Simulation summary

We ran r2SCAN-D4//ωB97X-D3(BJ) on the reaction W(OH)$_{2}$(g) + e⁻ → W(OH)⁻(g) + OH(g) (remark: not checked against measurements; a ground state's spin is unsure) and found that its thermodynamic threshold energy at 0 K is 4.31 eV.
When the gas-phase dissociative electron attachment e⁻ + InMe2(OMe) → InMe(OMe) + CH3⁻ is calculated with PBE0-D3(BJ)//ωB97X-D3(BJ) (remark: not checked against measurements), the thermodynamic threshold energy at 0 K is 2.60 eV.